DFT results

Calculations on Y_Ru substitutional defect in amorphous Ru50Zr50 (mean over sites) with PBEsol on r²SCAN geometries (remark: the same calculation in r2SCAN missed its lab check; a learned potential made the glass; some hops differ from the host atom's; only 1 site gave a value; sites were chosen for an easy hop of the host's atom) yield a vacancy-hop activation energy relative to Ru self-diffusion (migration barrier difference minus binding energy) of -1.00 eV.